wurtzite ZnS with Cd on 33.3% of the cation sites, stress-free, one quasi-random Zn32Cd16S48 cell, lowest unconstrained path found for polarization reversal in 48 formula units by r2SCAN (remark: not checked against measurements) => transition-state energy for polarization switching, relative to the initial polar state 73.8 meV per formula unit
bare TiN(100) surface, ordered monolayer of the thiol C7H8S (R-SH → RS* + ½ H2, R = benzyl), 4.48 molecules per nm², 2 per cell by BEEF-vdW on rev-vdW-DF2 geometries (remark: not checked against measurements) => ΔE$_{rxn}$ per molecule (vs uncoated surface + gas, negative if favourable) -1.12 eV, WF of the uncoated surface 3.14 eV
sapphire (Al$_{2}$O$_{3}$), Al-site Ag, charge -1, spin 1/2, about C1 symmetry, nucleus: O with 3 Al at 1.81 to 1.95 Å and 1 Ag at 2.02 Å, 2.02 Å from the atom with the most spin by DD-PBE0 on HSE06 geometries => ¹⁷O A$_{iso}$ -58.8 MHz, anisotropic part b of the ¹⁷O hyperfine interaction (A∥ = a$_{iso}$ + 2b) -26.0 MHz, atomic spin population (Voronoi partitioning) 0.143 electrons
the aqueous reaction Si(CH3)2(OSiH3)(CH2CH2CF3) + HF → SiF(CH3)2(CH2CH2CF3) + SiH3(OH), undissociated molecules at 1 mol/L in pure water, no explicit solvent by ωB97M-V/C-PCM//B3LYP-D4 (remark: checked against only a few measurements) => Gibbs free energy of reaction at 25 °C -29.6 kJ/mol
TiSi in Pnma, sulfur trapped by the titanium vacancy, S next to 1 Si and 4 Ti, host Si displaced off the lattice sites, including the vacancy's formation, S taken from S2 gas, removed Ti referred to the pure element by r2SCAN (remark: not checked against measurements) => heat of solution without zero-point correction 2.81 eV, ZPE-corrected solution energy 2.84 eV
zinc-blende GaP, H interstitial next to P-site O, charge +1, spin 1/2, about Cs symmetry, nucleus: P with 4 Ga at 2.34 to 2.36 Å, 2.34 Å from the atom with the most spin by r2SCAN on HSE06 geometries (remark: this charge is never the stable one) => atomic spin population (Voronoi partitioning) 0.043 electrons
N$_{2}$ on Ru(0001) + 3.1 Me-amd/nm² precoverage, 1.59 nm² cell, Me-amd: N,N'-dimethylacetamidinate by rev-vdW-DF2 => minimum adsorbate–surface N–Ru distance 1.91 angstrom, N–N bond length in the adsorbate 1.14 angstrom
α-cristobalite SiO2(101) with 4.9 single silanols per nm², Ga atom (in C6H18ClGaSbSi2; bonded to Cl and Sb, and to 2 O of the surface) of the adsorbed product of the step O-GaCl2* + Sb(SiMe3)3 → O-GaCl(Sb(SiMe3)2)* + SiMe3Cl (earlier: GaCl3 monomer binds at O-H and loses Cl as HCl), coverage 0.61 per nm² by r2SCAN+rVV10 (remark: the product may have lower forms) => Ga–Cl bond length 2.20 angstrom, Ga–Sb bond length 2.56 angstrom, minimum adsorbate–substrate bond length d(Ga–O) 1.82 angstrom, maximum Ga–O bond distance to the substrate 2.13 angstrom, height relative to the topmost heavy atom of the surface before adsorption 0.9 angstrom
heavily doped ZnSe (F-43m) with 3.12% substitution of Se by N ([N] = 6.9×10²⁰ cm⁻³), periodic array of neutral dopants, at the undoped r2SCAN lattice, no spin-orbit coupling by r2SCAN (remark: the same calculation in HSE06 missed its lab check) => computed Δ(E$_{C}$ − E$_{V}$) on doping for the host-like band edges -0.142 eV
Si(100)-(2×1):Br with one Br per dimer atom, etch step (*Si)2(*SiBr)SiBr + H2O(g) → (*Si)2(*SiBr)Si(OH) + HBr(g) (H2O replacing Br), 1.18 nm² cell by RPBE//r2SCAN+rVV10 (remark: r2SCAN+rVV10 missed its lab check on barriers; a higher saddle may lie on the way; the saddle covers only a later part of the step; the saddle covers only part of the step; the saddle may be that of another motion) => reverse barrier from the adsorbed products 1.19 eV
amorphous In-Ga oxide (In:Ga = 1:2), O atom (bonded to 1 In and 2 Ga; 2.95 Å from the defect) at an O vacancy holding one H (charge -1; as H on metal; the missing O was bonded to 1 In and 2 Ga; nearest metals Ga at 1.7 Å, Ga at 1.9 Å, In at 2.2 Å, In at 3.2 Å and Ga at 3.5 Å) by LAK on r2SCAN geometries (remark: such values missed their lab check; a learned potential made the glass; the structure isn't a minimum in HSE06; metals trap two of the electrons, and in HSE06 such forms are almost never as stable as charge +1) => oxygen-17 quadrupolar coupling C_Q 5.57 MHz
polar o-phase (Pca21) HfO$_{2}$ (111) film with 10 layers of metal ions and vacuum on both sides, polar axis c, bare by r2SCAN+rVV10 (remark: not checked against measurements) => mean cation Bader charge Q$_{B}$ in cation layer 7 from the positively polarised surface 2.66 e, mean cation Bader charge Q$_{B}$ in cation layer 8 from the positively polarised surface 2.66 e, mean cation Bader charge Q$_{B}$ in cation layer 9 from the positively polarised surface 2.67 e, mean cation Bader charge Q$_{B}$ in cation layer 10 from the positively polarised surface 2.64 e
cubic Y$_{2}$O$_{3}$, H interstitial next to an O-site vacancy, charge -1, C1 symmetry by RPBE at r2SCAN's lattice => interatomic distance d_H–Y from the defect H, averaged over 4 adjacent Y atoms 2.299 angstrom
vapor-phase ligand metathesis of Ti(CH$_{3}$)Cl$_{3}$ with AlH(CH$_{3}$)$_{2}$ giving TiHCl$_{3}$ and Al(CH$_{3}$)$_{3}$ by ωB97X-D3(BJ) => TS entropy at 298 K and 1 bar relative to separated reactants (singlet pathway, step 1 of 2) -184.8 J/(mol K), vibrational zero-point term in H(TS) − H(separated reactants) for elementary step 1 of 2 along the singlet route 13.3 kJ/mol
one adsorbed indium atom at a step with a triangular microfacet (B type) on the (111) surface of copper by transition-state theory on PBEsol with r2SCAN+rVV10's prefactor (remark: the same calculation in r2SCAN+rVV10 missed its lab check on barriers; the prefactor is assumed, and may be tenfold off) => step-edge exchange rate per path for adatom descent at 25 °C 2.3e+08 s⁻¹, step-edge exchange rate per path for adatom descent at 100 °C 1.2e+09 s⁻¹, step-edge exchange rate per path for adatom descent at 250 °C 8e+09 s⁻¹, step-edge exchange rate per path for adatom descent at 400 °C 2.3e+10 s⁻¹
Ge(100)-(2×1):H with H–Ge–Ge–H dimers, C atom (in C6H14N; bonded to 3 H and C; one of 4 alike) of the adsorbed product of the step Ge-H* + SiH3(NiPr2) → Ge-NiPr2* + SiH4, coverage 0.78 per nm² by HSE06 ΔSCF on r2SCAN+rVV10 geometries (remark: the product may have lower forms) => C 1s BE (vs. E$_{vac}$ of the adsorbate-free surface, one-point calibration to experiment) 289.05 eV
TiAl$_{3}$ in I4/mmm, interstitial Br diffusion, at rest Br takes a site of Al and pushes that atom out, at the highest saddle for diffusion within the (001) plane, Br next to 3 Al and 2 Ti, host Al displaced off the lattice sites by r2SCAN => Br Bader charge -1.46 e, Br Bader volume 21.4 Å3
clean ZrN(100) surface after uptake of 7.2 I atoms/nm², removal of one surface atom as ZrI4(g), 0.84 nm² cell by r2SCAN+rVV10 (remark: not checked against measurements; an upper bound) => E$_{removal}$ (easiest site found, any ligands from the surface) 4.50 eV
rhombohedral Bi$_{2}$Te$_{3}$, Bi-site Pd by r2SCAN+rVV10 with HSE06 band edges (remark: spin-orbit coupling matters here, and is left out; less sure for a partly filled d or f shell; this method missed its lab check) => (0/-) acceptor level above the valence band 0.51 eV, (0/-) acceptor level below the conduction band 0.33 eV
heavily doped AlP (F-43m) with 3.12% substitution of Al by Mg ([Mg] = 7.6×10²⁰ cm⁻³), periodic array of neutral dopants, at the undoped r2SCAN lattice, no spin-orbit coupling by LAK on r2SCAN geometries (remark: not checked against measurements) => doped-to-undoped band velocity ratio at the Fermi surface, corrected for supercell band folding 0.92, band-unfolding weight on the Fermi surface 77 %, Mg band character at E$_{F}$ 1.4 %, band weight on replaced host atom (undoped, at FS) 0.5 %
InGaZnO$_{4}$:Ce (R3m, 11.1% substitution on the In site, [Ce] = 1.4×10²¹ cm⁻³), crystal with Ga and Zn in separate layers, periodic array of neutral dopants, at the undoped r2SCAN lattice, no spin-orbit coupling by TASK on r2SCAN geometries (remark: not checked against measurements; dopant states pin the Fermi level, so the carrier count is an estimate) => VBM shift upon doping, with host-core alignment 0.005 eV, spectral weight retained by the valence band edge 98 %, proportion of the VBM wavefunction residing on Ce 0.1 %, spin splitting at the top of the valence band (E$_{minority}$ − E$_{majority}$) 0.000 eV, ΔE$_{C}$ on doping (host-core aligned) 0.145 eV, band-unfolding weight of the CBM state 94 %
an extra Rh atom in amorphous Y2Si2O7, mean over cells' lowest sites by r2SCAN+rVV10 on r2SCAN geometries (remark: not checked against measurements; a learned potential made the glass) => (3+/2+) triple donor level above the valence band 0.89 eV, (2+/+) double donor level above the valence band 1.89 eV, (+/-) transition level above the valence band 2.84 eV
AbC/AbC-stacked HfSSe over ZrS$_{2}$ (S, Hf and Se planes from the bottom up), sites lettered from the bottom, anions in capitals, strained to a common lattice by optB86b-vdW (remark: not checked against measurements; sensitive to the choice of valence shells) => interlayer spacing d (between the facing atomic planes) 2.939 angstrom
α-Ga$_{2}$O$_{3}$, O-site C, in the growth that favours it most, with chemical potentials relative to the elements of 0 eV for C and -3.34 eV for O by r2SCAN with HSE06 band edges (remark: an unsure finite-size correction; not checked against measurements) => energy of formation for net charge +6 with the electron chemical potential at the VBM -9.59 eV, energy of formation for net charge +5 with the electron chemical potential at the VBM -7.17 eV, defect formation energy with E$_{F}$ halfway between the VBM and CBM 3.37 eV
tetragonal BaTiO$_{3}$ in P4mm, Ba-site vanadium by DD-RSH-CAM (remark: the perfect host is probably unstable at 0 K; this method missed its lab check) => most positive stable charge state 3 e, lowest stable defect charge state 0.00 e
the gas-phase protolysis SiH3N(CH3)2 + HBr → SiH2BrN(CH3)2 + H2 by transition-state theory with Eckart tunneling on CCSD(T)//ωB97X-D3(BJ) (remark: the same calculation in ωB97M-V missed its lab check on rates; its basis overbinds saddles with such heavy atoms, so the barrier is probably too low) => base-10 logarithm of the limiting high-pressure rate constant k$_{∞}$ in cm³ molecule⁻¹ s⁻¹ at 100 °C -29.4, base-10 logarithm of the limiting high-pressure rate constant k$_{∞}$ in cm³ molecule⁻¹ s⁻¹ at 200 °C -26.1, base-10 logarithm of the limiting high-pressure rate constant k$_{∞}$ in cm³ molecule⁻¹ s⁻¹ at 300 °C -23.8, base-10 logarithm of the limiting high-pressure rate constant k$_{∞}$ in cm³ molecule⁻¹ s⁻¹ at 400 °C -22.2
Ta$_{4}$N$_{5}$ in I4/m, interstitial Cd diffusion by r2SCAN => q$_{Bader}$(Cd) at the transition state 1.14 e, magnetic moment of Cd at the transition state 0 Bohr magnetons, relaxation volume ΔV$_{rel}$ at the transition state 19.6 Å3, nearest cadmium-nitrogen distance at the transition state 2.18 angstrom
indium gallium oxide (amorphous, 2 In per 1 Ga), Ga atom (bonded to 5 O at 1.84 to 2.08 Å), defect-free, quenched sample 6 by HSE06 on r2SCAN geometries (remark: such values missed their lab check; a learned potential made the glass) => C_Q(⁷¹Ga) 10.6 MHz
the reaction SiH2I2* → SiH2I* + I* on Si-terminated Mo3Si(110) precovered with 8.9 Cl per nm², 1.35 nm² cell by r2SCAN+rVV10//rev-vdW-DF2 (remark: the same calculation in rev-vdW-DF2 missed its lab check on clean surfaces' barriers; the layer rearranges into a higher form than its reference, and a lower one may exist; it binds differently on the clean surface) => E$_{TS}$(covered) − E$_{TS}$(clean), both relative to the gas phase 4.59 eV
Si$_{2}$N$_{2}$O in Cmc2$_{1}$, Si-site Fe, net spin 3 μB at charge +1 and 4 μB at charge 0 by HISS (remark: the spin is unsure) => generalised configuration coordinate offset ΔQ between the +1 and 0 charge states 1.15 amu^½ Å, maximum atomic displacement between charge states +1 and 0 0.11 angstrom
RuTi in Pm-3m, Ta impurity, rich limits set by the pure elements or spontaneous vacancies, ignoring other compounds by RPBE on r2SCAN geometries (remark: the same calculation in r2SCAN missed its lab check) => equilibrium activation energy for diffusion by the Ti vacancy mechanism, relative to its most stable site (Ru-rich limit) 4.93 eV, activation energy for Ti-vacancy-mediated diffusion at equilibrium under Ti-rich conditions, referenced to the most stable site 6.59 eV
N replacing Si near the interface of SiO$_{2}$ on Si(001), 1.5 Å into the Si from interface 2, at a site bonded to 2 O + 2 Si, Fermi level at the VBM of Si, against N2 molecules and Si by HSE06 (remark: one site in one model; includes a wider rearrangement of the stack; its rebonding leaves an atom further out short of a bond; not checked against measurements) => formation energy of the +1 charge state 2.38 eV, formation energy of the 0 charge state 2.30 eV